First-principles data

Mn3MoS8 (R-3m); TM; average DOS within approximately ±0.4 eV of the Fermi level: 0.475 states/eV per atom; spin polarization near the Fermi level: 0.35 %; highest spin magnetic moment among all atomic sites: 2.978 Bohr magnetons
MgScZr (#129); r2SCAN; phonon-induced electrical resistivity parallel to the basal plane at 300 K: 32.48 μΩ·cm; phonon-limited resistivity along the c axis at 300 K: 112.8 μΩ·cm; electron-phonon coupling parameter: 0.500; electronic mean free path ℓ at 300 K: 6.812 nm
Ag2LaAs2 (P-3m1), on the lattice of Mg2LaAs2; PBEsol; phonon-induced electrical resistivity parallel to the basal plane at 300 K: 28.04 μΩ·cm; phonon-limited resistivity along the c axis at 300 K: 30.11 μΩ·cm; electron-phonon coupling parameter: 0.388; electronic mean free path ℓ at 300 K: 6.243 nm
SrSnSe2 (Cm); PBEsol (remark: doubtful: the gap is so narrow that the bands may be inverted); orientationally averaged effective hole mass (harmonic average): 0.125 m₀